Computed values

gaseous AlMe2(OCH2CF3), name: dimethyl(2,2,2-trifluoroethoxo)aluminium | binary-encounter-Bethe (BEB) theory on Hartree-Fock orbitals with an ωB97M-V threshold (remark: not checked against measurements) | total electron-impact ionization cross section at 100 eV 15.8 Å² | total electron-impact ionization cross section at 200 eV 13.3 Å² | total electron-impact ionization cross section at 500 eV 8.23 Å² | total electron-impact ionization cross section at 1000 eV 5.11 Å²